When a Ga atom (neighbours O at 1.88, 1.89 and 1.93 Å; nearest metal Zn at 2.98 Å; 1.85 Å from the defect) with the most spin in its sphere at an O vacancy (charge +1; the missing O was bonded to 1 In and 3 Ga; nearest metals Ga at 1.8 Å, Ga at 2.1 Å, Ga at 2.5 Å, In at 2.5 Å and Ga at 3.2 Å) in amorphous In-Ga-Zn oxide (In:Ga:Zn = 1:4:1) is calculated with HSE06 on r2SCAN geometries (remark: a learned potential made the glass; this form is never the stable one in HSE06), the spin-up minus spin-down s-electron count in the atomic PAW sphere is 0.178 electrons, the atomic p spin population (PAW sphere) is 0.133 electrons and the l = 2 spin population in the atom's PAW augmentation sphere is 0.003 electrons.
We ran r2SCAN on an In atom (neighbours O at 2.08, 2.11, 2.12, 2.19 and 2.27 Å; nearest metal Ga at 2.93 Å; 5.14 Å from the defect) at an O vacancy (charge +1; the missing O was bonded to 1 In, 2 Ga and 1 Zn; nearest metals Ga at 2.0 Å, In at 2.4 Å, Ga at 2.5 Å, Ga at 2.8 Å and Zn at 2.9 Å) in InGaZnO₄ (amorphous) (remark: a learned potential made the glass; it may ionize in a larger cell; this form is never the stable one in HSE06) and found that its spin-up minus spin-down s-electron count in the atomic PAW sphere is 0.005 electrons, its atomic p spin population (PAW sphere) is 0.003 electrons and its l = 2 spin population in the atom's PAW augmentation sphere is 0.001 electrons.
When an O atom (neighbours Ga at 1.83 Å (which has 3 O), Ga at 1.87 Å (4 O), Zn at 2.04 Å (4 O); 1.96 Å from the defect) at an O vacancy holding one H (charge 0; as H on metal; the missing O was bonded to 2 Ga and 1 Zn; nearest metals Zn at 1.9 Å, Ga at 1.9 Å, Ga at 2.3 Å, Zn at 3.3 Å and Ga at 3.3 Å) in amorphous Ga-Zn-O with Ga:Zn = 1:1 is calculated with HSE06 on r2SCAN geometries (remark: a learned potential made the glass; this form is never the stable one in HSE06), the spin-up minus spin-down s-electron count in the atomic PAW sphere is 0.006 electrons and the atomic p spin population (PAW sphere) is 0.071 electrons.
When an In atom (neighbours O at 2.10, 2.13, 2.17, 2.17 and 2.19 Å; nearest metal In at 3.16 Å; 2.13 Å from the defect) at an O vacancy (charge +1; the missing O was bonded to 3 In; nearest metals In at 1.8 Å, In at 2.1 Å, In at 2.3 Å, In at 3.1 Å and Ga at 3.3 Å) in amorphous mixed oxide of indium, gallium and zinc in the atomic proportions 2:1:1 is calculated with HSE06 on r2SCAN geometries (remark: a learned potential made the glass; it may ionize in a larger cell; this form is never the stable one in HSE06), the spin-up minus spin-down s-electron count in the atomic PAW sphere is 0.026 electrons, the atomic p spin population (PAW sphere) is 0.018 electrons and the l = 2 spin population in the atom's PAW augmentation sphere is 0.008 electrons.
When a Ga atom (neighbours O at 1.82, 1.84 and 1.84 Å; nearest metal Zn at 2.88 Å; 1.71 Å from the defect) with the most spin in its sphere at an O vacancy (charge +1; the missing O was bonded to 1 Ga and 3 Zn; nearest metals Ga at 1.7 Å, Zn at 1.9 Å, Zn at 2.2 Å, Zn at 2.7 Å and Zn at 3.3 Å) in amorphous Ga-Zn oxide (Ga:Zn = 1:5) is calculated with r2SCAN (remark: a learned potential made the glass; the structure isn't a minimum in HSE06; this form is never the stable one in HSE06), the spin-up minus spin-down s-electron count in the atomic PAW sphere is 0.025 electrons, the atomic p spin population (PAW sphere) is 0.056 electrons and the l = 2 spin population in the atom's PAW augmentation sphere is 0.017 electrons.
We ran LAK on r2SCAN geometries on an In atom (neighbours O at 2.09, 2.10, 2.13, 2.15 and 2.32 Å; nearest metal Zn at 2.90 Å; 4.39 Å from the defect) at interstitial H (charge 0; as H on metal; nearest metals Zn at 1.7 Å, Zn at 2.2 Å, Zn at 2.6 Å, In at 2.6 Å and Zn at 2.6 Å) in amorphous In-Zn-O with In:Zn = 1:5 (remark: a learned potential made the glass; this form is never the stable one in HSE06) and found that its spin-up minus spin-down s-electron count in the atomic PAW sphere is 0.002 electrons, its atomic p spin population (PAW sphere) is 0.003 electrons and its l = 2 spin population in the atom's PAW augmentation sphere is 0.001 electrons.
When an H atom (neighbours Zn at 1.76 Å (which has 4 O), Zn at 1.85 Å (4 O); nearest O at 2.41 and 2.43 Å) with the most spin in its sphere at interstitial H (charge 0; as H on metal; nearest metals Zn at 1.8 Å, Zn at 1.8 Å, In at 3.6 Å, In at 3.6 Å and Zn at 3.6 Å) in amorphous In-Zn oxide (In:Zn = 1:1) is calculated with HSE06 on r2SCAN geometries (remark: a learned potential made the glass; this form is never the stable one in HSE06), the spin-up minus spin-down s-electron count in the atomic PAW sphere is 0.242 electrons.
When an O atom (neighbours Ga at 1.85 Å (which has 4 O), Ga at 1.87 Å (4 O), Zn at 2.02 Å (5 O); 2.61 Å from the defect) at interstitial H (charge 0; as H on metal; nearest metals Zn at 1.8 Å, Ga at 2.8 Å, Zn at 2.9 Å, Zn at 3.0 Å and Zn at 3.2 Å) in amorphous mixed oxide of indium, gallium and zinc in the atomic proportions 1:3:6 is calculated with r2SCAN (remark: a learned potential made the glass; the structure isn't a minimum in HSE06; this form is never the stable one in HSE06), the spin-up minus spin-down s-electron count in the atomic PAW sphere is 0.003 electrons and the atomic p spin population (PAW sphere) is 0.044 electrons.